Simulation summary

MnNiAs (space group F-43m); DFT (r2SCAN); maximum magnetic moment on an individual atom 3.74 μB; magnetisation μ$_{0M}$ 1.06 T; Fermi-level spin polarization magnitude 81 %; energy by which FM order is favored over the best competing order 189 meV per magnetic atom
CsTl4Bi2 (space group Pnnm); r2SCAN+rVV10; formation energy per atom -0.16 eV/atom
Hf3InC2 (space group P63/mmc); DFT (r2SCAN); mass per unit volume 11.74 g/cm^3; energy above the convex hull of competing phases -9 meV per atom; cohesive energy of the solid 7.05 eV/atom; DOS(E$_{F}$) 0.23 per eV per atom
zirconium indium nitride (Zr$_{3}$InN) (space group #221); DFT (r2SCAN); mass per unit volume 7.30 g/cm^3; cohesive energy of the solid 5.81 eV/atom; DOS(E$_{F}$) 0.814 per eV per atom
Sc2Ti2N3 (space group C2/m), neutral N vacancy; DFT (r2SCAN); vacancy-induced change in total magnetic moment 0.00 μB
calcium magnesium oxide (CaMg$_{3}$O$_{4}$) (space group #221), (100) face; r2SCAN+rVV10; surface energy 0.93 J/m^2
TaTe5 (space group Cmcm); vdW-DF-cx; calculated electronic band gap 0.00 eV
MgCuAs (space group P4/nmm); DFT (r2SCAN); mass per unit volume 5.50 g/cm^3; energy above the convex hull of competing phases 22 meV per atom; cohesive energy of the solid 3.25 eV/atom
Th5AsS4 (space group Immm); DFT (PBEsol); compression modulus 126 GPa
Nb$_{6}$GaSn intermetallic (space group #200), (211) face; DFT (r2SCAN); surface energy 1.95 J/m^2
gallium selenide (Ga$_{4}$Se$_{3}$) (space group #58); r2SCAN+rVV10; mass per unit volume 5.41 g/cm^3; energy above the convex hull of competing phases 99 meV per atom; cohesive energy of the solid 3.37 eV/atom
calcium magnesium titanium fluoride (Ca$_{3}$MgTi$_{8}$F$_{40}$) (space group #8); PBE0; formation energy per atom -3.67 eV/atom
SrGa$_{2}$B$_{2}$O$_{7}$ (space group #63), (110) face; r2SCAN+rVV10; E$_{vac}$ − E$_{VBM}$ 6.57 eV
Al10Si2O19 (space group Cmc21); hybrid DFT (HSE06); formation energy per atom -3.04 eV/atom
FeCo$_{4}$Ga$_{5}$ intermetallic (space group #123), (110) face; DFT (r2SCAN); surface energy 1.59 J/m^2
lithium strontium antimonide (LiSrSb) (space group #62), neutral vacancy on the strontium sublattice, Sr-rich; DFT (r2SCAN); defect formation enthalpy ΔH$_{f}$ 3.23 eV
Mn2GaO4 (space group Imma); r2SCAN+U; mass per unit volume 5.25 g/cm^3; energy above the convex hull of competing phases 21 meV per atom
koechlinite (Bi$_{2}$MoO$_{6}$), tin replacing molybdenum; the study of a defect (r2SCAN, against HSE06's band edges, with one trapped carrier's self-interaction removed); defect formation energy for a midgap Fermi level, minimized over the allowed atomic chemical potentials 1.60 eV
magnesium aluminum selenide (Mg$_{2}$Al$_{2}$Se$_{5}$) (space group #164); r2SCAN+rVV10; compression modulus 40 GPa
BaAu11In (space group C2/m); DFT (r2SCAN); mass per unit volume 15.37 g/cm^3; energy above the convex hull of competing phases 21 meV per atom; cohesive energy of the solid 3.49 eV/atom; DOS(E$_{F}$) 0.28 per eV per atom
Ru$_{2}$Be$_{2}$Ga intermetallic (space group #127); DFT (r2SCAN); mass per unit volume 8.75 g/cm^3; energy above the convex hull of competing phases -32 meV per atom; cohesive energy of the solid 5.05 eV/atom; DOS(E$_{F}$) 0.20 per eV per atom
In$_{31}$ZrTe$_{16}$S$_{32}$ (space group #8); hybrid DFT (HSE06); calculated electronic band gap 0.67 eV
HfZr3O8 (space group I-42m); hybrid DFT (HSE06) (remark: without LO-TO splitting); maximum zone-center phonon frequency (no LO-TO splitting) 716 cm^-1
magnesium zinc oxide (Mg$_{2}$ZnO$_{3}$) (space group #71); G0W0 with spin-orbit coupling; calculated electronic band gap 5.71 eV